{"formula": "WSeTe on MoSe2", "xc": "r2SCAN+rVV10 with HSE06 band edges", "electron barrier from the lower sheet into the upper [eV]": 0.571}
{"formula": "bilayer with InOCl on top of HfS₂", "xc": "r2SCAN+rVV10 with HSE06 band edges", "electron barrier from the lower sheet into the upper [eV]": 0.420}
{"formula": "bilayer with Bi₂Te₃ on top of GaS", "xc": "r2SCAN+rVV10 with HSE06 band edges", "electron barrier from the lower sheet into the upper [eV]": -1.47}
{"formula": "Mo0.75W0.25S2 on MoSTe", "xc": "r2SCAN+rVV10 with HSE06 band edges", "electron barrier from the lower sheet into the upper [eV]": -0.766}